calcite-type InBO3 (space group R-3c), V on In's site
functional: the study of a defect (r2SCAN, against HSE06's band edges)
formation energy of the defect with the Fermi level at mid-gap, under growth conditions that favour it: 0.22 eV

Ag2BeGeSe4 (space group I-4)
functional: HSE06 hybrid DFT
N_v*K* for holes (HSE06): 1.2
HSE06 hole effective mass along the lightest direction: 0.43 mₑ
maximum effective mass of holes over all directions with the HSE06 hybrid functional: 0.73 mₑ
minimum same-k energy spacing between the topmost valence band and the next near the valence band maximum in HSE06: 0.20 eV
assured HSE06 complexity factor for holes: 1.2
assured DOS mass m_d* for holes from HSE06: 0.67 mₑ

LaNb7O12 (space group P21/c)
functional: DD-r2SCANH with spin-orbit coupling
DD-r²SCANH E_g(min. direct) − E_g(fundamental): 0.00 eV

ordered In0.5Ga0.5O (space group R-3m), interstitial hydrogen atom
functional: r2SCAN meta-GGA
ΔV on adding one H atom: 11.2 Å^3
change in total magnetization of the cell upon insertion of one H atom: 0.00 μ_B

PbCu2HgSeS3 (space group Cm), (20-1) surface
functional: r2SCAN meta-GGA
surface energy: 0.27 J/m2

Cs2(NO2)(NO3) (space group Ima2)
functional: r2SCAN meta-GGA
magnetization M: 0.00 μB per atom

ordered BeGeAs0.5P1.5 (space group C2)
functional: DD-r2SCANH with spin-orbit coupling
DD-r²SCANH E_g(min. direct) − E_g(fundamental): 0.40 eV

double perovskite Sr2CrSbO6 (space group I4/m)
functional: r2SCAN+U
atomic volume: 12.2 Å^3/atom

Cu2HgGeTe2S2 (space group C2)
functional: HSE06 hybrid DFT
calculated direct band gap: 0.69 eV
calculated band gap in the presence of spin-orbit coupling: 0.61 eV

Bi3SbSe6 (space group P21/m)
functional: r2SCAN+rVV10
ΔH_f: -0.38 eV atom⁻¹

NiFeSiO4 (space group Pnma)
functional: r2SCAN+U
largest atom-resolved magnetic moment: 3.45 μ_B
saturation magnetisation μ_0M_s: 0.00 T
FM stabilisation energy against the most favourable competing order: -17 meV per magnetic atom

InTaS2 (space group P-6m2)
functional: r2SCAN meta-GGA
magnetization M: 0.00 μB per atom

CrB-type ScGa
functional: DFT (PBEsol)
full-QHA α_V/3 at 300 K (PBEsol): 11.6 ×10⁻⁶ K⁻¹
fraction of the positive contribution to thermal expansion canceled by modes with negative Grüneisen parameters at 300 K (PBEsol): 2 %

TbAl4(121) slab (space group Imma)
functional: r2SCAN meta-GGA
work function: 4.06 eV

BaAg2MnV2O8 (space group P-3)
functional: r2SCAN+rVV10
elastic shear modulus: 32 GPa
E: 86 GPa

Nb9O21(AsO4) (space group I-4)
functional: r2SCAN+rVV10
atomic volume: 13.4 Å^3/atom